Computed values

Compound; Symmetry; Theory; Remark; Result
MgV2O2F6; P1, triclinic; r²SCAN+U; -; "gap slope with pressure -35.0 meV/GPa; calculated gap slope with log volume 1.27 eV; calculated least direct gap slope with log volume 1.44 eV; log moment slope with log volume 0.13; hydrostatic bulk modulus 36.2 GPa"
La3CoGa3; C2/m, monoclinic; DFT-r2SCAN; -; energy of formation -0.52 eV per atom
C9H3Cl3N4O5; P2_1, monoclinic; r²SCAN+rVV10; -; mean electron mass 5.10 electron masses
Cu(CO)(HSO4); P2_1/c, monoclinic; r²SCAN+rVV10; -; "field gradient Vzz (Cu) -3.73 ×10²¹ V/m²; field gradient's asymmetry (Cu) 0.09; quadrupole coupling size (Cu) 19.9 MHz; highest NQR line (Cu) 9.94 MHz; field gradient Vzz (H) 2.81 ×10²¹ V/m²; field gradient's asymmetry (H) 0.18"
K2Sb2SeS3; P1, triclinic; r²SCAN+rVV10; -; "calculated least direct gap 1.68 eV; calculated band gap with spin-orbit coupling 1.54 eV"
Sc2ZrNiCu2Ga3; Amm2, orthorhombic; DFT-r2SCAN; -; "field gradient Vzz (Cu) 2.96 ×10²¹ V/m²; field gradient's asymmetry (Cu) 0.41; quadrupole coupling size (Cu) 15.7 MHz; highest NQR line (Cu) 8.08 MHz"
RbRa2IO6; R-3; DFT-r2SCAN; -; "mean Bader basin volume (Rb) 21.1 Å³; mean Bader basin volume (Ra) 28.7 Å³; mean Bader basin volume (I) 8.4 Å³; mean Bader basin volume (O) 15.1 Å³"
SrPtGe3; I4mm, tetragonal; DFT-r2SCAN; -; bulk modulus 89 GPa
HfNbMnCo; F-43m, cubic; DFT-r2SCAN; -; "permittivity at 633 nm (ε1) 8.0; permittivity at 633 nm (ε2) 27"
La8As3TeSe4; R-3m, rhombohedral; r²SCAN+rVV10; -; "band centre from the Fermi level (filled shells, As 4p) -2.62 eV; electrons per atom (filled shells, Te 5s) 1.5; band centre from the Fermi level (filled shells, Te 5s) -12.12 eV; electrons per atom (filled shells, Te 5p) 4.3; band centre from the Fermi level (filled shells, Te 5p) -3.86 eV; electrons per atom (filled shells, Se 4p) 4.5"
LiBiSnTe3; P3m1, trigonal; r²SCAN+rVV10; -; mean electron mass 0.24 electron masses
BaPrAgSe2S; Cmcm, orthorhombic; r²SCAN+rVV10 shifted to the HSE06 gap; 4f levels left out; "calculated onset above band gap 0.49 eV; onset of direct absorption at 10 per μm 3.38 eV; direct absorption at 589 nm 0.00 per μm; efficiency of an ideal solar cell 0.5 μm thick by direct absorption 8.3 %"
CuMg30ZnO32; P4/mmm, tetragonal; r²SCAN+U; -; magnetisation 0.020 T
Sc7As2Te2; Imm2, orthorhombic; DFT-r2SCAN; -; net moment 0.00 μB per atom
Cr2TiTe6; C2/m, monoclinic; r²SCAN+rVV10; -; volume 27.1 Å³ per atom
BaSrTa2O7; Immm, orthorhombic; DFT-r2SCAN; -; "electrons per atom (filled shells, Ba 5p) 5.9; band centre from the valence band top (filled shells, Ba 5p) -10.42 eV; electrons per atom (filled shells, Ta 5d) 2.4; band centre from the valence band top (filled shells, Ta 5d) -3.65 eV; electrons per atom (filled shells, O 2p) 5.0; band centre from the valence band top (filled shells, O 2p) -2.22 eV"